Computed values

| compound | case | functional | remark | difference in Fermi level depth in the valence band (with SOC minus without, undoped host, rigid bands, equal hole count) [eV] |
|---|---|---|---|---|
| Si-substituted BP (F-43m, P-site dopant fraction 3.12%, dopant concentration 1.3×10²¹ cm⁻³) | periodic array of neutral dopants, at the undoped r2SCAN lattice | DFT-r2SCAN | not checked against measurements | 0.014 |
| SiGe (F-43m) with Cd on 6.25% of the Si sites (1.5×10²¹ cm⁻³) | ordered alloy, periodic array of neutral dopants, at the undoped r2SCAN lattice | DFT-r2SCAN | not checked against measurements | 0.057 |